First-principles data

a-Al<sub>2</sub>O<sub>3</sub> functionalized with OH at 7.2 groups/nm², surface Al atom (bonded to 5 O, and to N of the adsorbate; 1.8 Å below the adsorbate-free surface's top heavy atom) beside intact adsorbed NMe3, adsorption density 0.90 nm⁻² by r2SCAN ΔSCF on r2SCAN+rVV10 geometries (remark: one small patch, and a learned potential made the glass; the surface is metastable, as it has a lower form; its calibration, in a metal, may not carry over) => core-level Al 2p3/2 binding energy (from the vacuum level of the adsorbate-free surface, calibrated to one measured line) 79.78 eV